Q: What does r2SCAN on HSE06 geometries give for C on O's site next to Mg on Hf's site in HfO2 (space group Pca21) (charge +1, spin 1/2, on the O site with 3 Hf at a mean 2.10 Å, about C1 symmetry, nucleus: Hf with 6 O at 2.10 to 2.26 Å and 1 C at 2.26 Å, 2.26 Å from the atom with the most spin) (remark: the electron may be partly the host's own; the isotropic part lacks core polarization)?
A: The Hf-177 isotropic HFCC is -17.0 MHz and the ¹⁷⁷Hf anisotropic hyperfine parameter b (A∥ = a + 2b) is 4.36 MHz.